{"formula": "HfNZr", "sg": "Pmn21", "xc": "r2SCAN", "density of states within about 0.4 eV of the Fermi level [states/eV per atom]": 0.415}
{"formula": "AlAsBSb", "sg": "R3m", "case": "(11-20) surface, 7.8 Å film", "xc": "r²SCAN+D3(BJ)", "remark": "doubtful: it includes the strain energy of another functional's geometry", "surface energy [J/m2]": 1.0}